- Au7Ag2 (space group P-31m): DFT (r2SCAN) volume 17 Å3/atom
- Li2As (space group P-62c): DFT (r2SCAN) volume 16 Å3/atom